DFT results

Within a collision-limit estimate on PBE0-D3(BJ), the gas-phase reaction Nb(iBu)Cl4 → NbCl4 + iBu (remark: not checked against measurements) is found to have a log10 of an upper bound on the high-pressure rate constant in s⁻¹ (200 °C) of 3.8, a log10 of an upper bound on the high-pressure rate constant in s⁻¹ (300 °C) of 6.7 and a log10 of an upper bound on the high-pressure rate constant in s⁻¹ (400 °C) of 8.7.

Within PBEsol ΔSCF on r²SCAN+rVV10 geometries, a C atom (bonded to 3 H and O) of intact adsorbed MeOH on amorphous Al2O3 with 7.2 F per nm² (coverage 0.90 per nm²) (remark: its lab check passed, but had no case like this; one small patch, and a learned potential made the glass; the surface is metastable, as it has a lower form) is found to have a core-level C 1s binding energy (from the vacuum level of the adsorbate-free surface, calibrated to one measured line) of 293.54 eV.

Within HISS, interstitial O in amorphous In-Ga-Zn-O with an In:Ga:Zn atomic ratio of 1:1:4 (Fermi level at the conduction band minimum, against ½O2) (remark: a learned potential made the glass; not checked against measurements, and a related check on crystals missed) is found to have a standard deviation over sites of the formation energy (charge 0) of 0.27 eV and a standard deviation over sites of the formation energy (charge -2) of 0.43 eV.

A surface Zn atom (bonded to 3 O, and to Cl of the adsorbate; 1.7 Å below the adsorbate-free surface's top heavy atom) beside reacted SiH2Cl2 (split into ClH2Si (on O and Zn) and Cl (on Ga)) on clean amorphous InGaZnO4 (coverage 0.86 per nm²) was studied in PBEsol ΔSCF on r²SCAN+rVV10 geometries (remark: its lab check passed, but had no case like this; one small patch, and a learned potential made the glass; other products may be lower), where its core-level Zn 2p3/2 binding-energy shift (relative to the substrate's own line) equals 0.51 eV.

Within r²SCAN+rVV10, the band of the Si-O stretch of OH bonded to Si (mixed with the motion of the slab's own bonds; the lower in wavenumber of 2 such; one mode per cell) at the reacting site after the step O-H* + Hf(MeCp)2Me(OMe) → O-Hf(MeCp)2(OMe)* + CH4 on hydroxylated α-cristobalite SiO2(101) (single silanols, 4.9 OH/nm²) (1.6 nm² cell) (remark: not checked against measurements; the product may have lower forms) is found to have an infrared intensity (per cell, field normal to the surface) of 72 km/mol.

Within PBE0-D3(BJ) on r²SCAN+rVV10 geometries, the reaction Si-N + NH3 → Si-NH2 + H-N of one molecule with one Si-N bond in amorphous SiOCN with 11% H (modelled as Si40O40N18C10H14) (at one 1.73 Å bond picked as typical, with the attacked Si bonded to 2 O, 1 N and 1 C, and the leaving N to 3 Si at angles of 116° and 118° to the bond) (remark: barely checked against measurements; the glass is a bond-switching model; probably about 0.2 eV too low, to judge by coupled cluster on molecules; the attacked bond doesn't fully break; a higher saddle may lie on the way) is found to have a transition-state energy (relative to the free gas and the empty glass) of 2.17 eV and an activation barrier (from the molecule's lowest state beside the bond) of 2.80 eV.

The etch step (*Ge)2(*GeH)GeH + H2O(g) + H2O(g) → (*Ge)2GeH(OH) + *GeH2 + H2O(g) (H2O breaking the Ge-Ge dimer bond, with a second H2O as the proton's relay) on Ge(100)-(2×1):H with one H per dimer atom (1.28 nm² cell) was studied in r²SCAN+rVV10, where its zero-point correction to the activation barrier (from the adsorbed state) equals 0.02 eV, its zero-point correction to the transition-state energy (relative to the separated reactants) equals 0.15 eV, its zero-point correction to the co-adsorption energy of both molecules before reaction equals 0.13 eV and its zero-point correction to the reaction energy (from the separated reactants to the separated products) equals -0.02 eV.

perovskite SrTiO3:Zr (1 Zr_Ti per 4 f.u.) ((001) film at +3% biaxial strain, space group P1, pseudocubic axes a ≤ b, single domain at 0 K and fixed strain) was studied in PBEsol (remark: the same calculation in r2SCAN+rVV10 missed its lab check; for one orientation of the dopants; seems to include a switch that may be irreversible; the cell is polar, so this may be a frozen ferroelectric's response; omits the quantum motion that keeps real SrTiO3 non-polar), where its permittivity between fields of ±1 MV/cm (normal to the film) equals 127, its polarization induced by 1 MV/cm (normal to the film, in the stiffer sense) equals 6.67 μC/cm² and its energy density stored at 1 MV/cm (normal to the film, in the stiffer sense) equals 2.90 J/cm³.

rutile-type TiO2 ((001) film clamped to the lattice of SnO2, space group I-4) was studied in DD-PBE0 on r²SCAN+rVV10 geometries (remark: not checked against measurements), where its calculated band gap equals 3.33 eV.

The band of the Si-H stretch of SiH bonded to four Si (one mode per cell) at the reacting site after the step SiH3CH3(g) → SiH2CH3* + H* (at an adatom and the nearest rest atom (bare Si and bare Si)) on clean Si(111)-2×2 with adatoms (1.5 nm² cell) was studied in r²SCAN+rVV10 (remark: not checked against measurements; this method's intensities are noisy on Si and Ge, and weak ones by twofold or more; the product may have lower forms), where its infrared intensity (per cell, field normal to the surface) equals 51 km/mol.

Within PBE0-D3(BJ)//ωB97X-D3(BJ), the reaction BBrI(g) + e⁻ → BBr⁺(g) + I⁻(g) + e⁻ (remark: not checked against measurements) is found to have a thermochemical threshold energy at 0 K of 8.81 eV.

W_{Ti} in tetragonal barium titanate in P4mm (with the pure elements as reservoirs) was studied in rev-vdW-DF2 with HSE06 band edges (remark: the perfect host is probably unstable at 0 K; not checked against measurements), where its formation energy with Fermi level in mid gap equals 0.97 eV and its most stable charge with Fermi level in mid gap equals 2 e.

the gas-phase reaction TaCl5(OH2) → TaCl5 + H2O was studied in a collision-limit estimate on CCSD(T)//PBE0-D3(BJ) (remark: not checked against measurements), where its log10 of an upper bound on the high-pressure rate constant in s⁻¹ (200 °C) equals 8.9, its log10 of an upper bound on the high-pressure rate constant in s⁻¹ (300 °C) equals 10.2 and its log10 of an upper bound on the high-pressure rate constant in s⁻¹ (400 °C) equals 11.1.

the gas-phase dissociative electron attachment e⁻ + BH2(OiPr) → BH(OiPr)⁻ + H was studied in CCSD(T)//ωB97X-D3(BJ) (remark: not checked against measurements), where its thermochemical threshold energy at 0 K equals 4.26 eV.

Within r²SCAN+rVV10, a free-standing (111) film of 5 cation layers cut from monoclinic (P21/c) ZrO2 (with 1 HCl taken up on each face per 49 Å² cell) (remark: not checked against measurements) is found to have a mean bond length in cation layer 1 (counted from the surface, mean of both faces) of 2.146 Å, a mean bond length in cation layer 2 (counted from the surface, mean of both faces) of 2.137 Å and a mean bond length in cation layer 3 (counted from the surface, mean of both faces) of 2.140 Å.

scandium and niobium co-doped ZrO2, antipolar orthorhombic phase (Pbca), at 3.12% and 3.12% of cation sites, respectively (stress-free, one quasi-random Zr30ScNbO64 cell) was studied in r²SCAN (remark: not checked against measurements), where its energy relative to the polar Pca21 phase equals -9.5 meV per formula unit.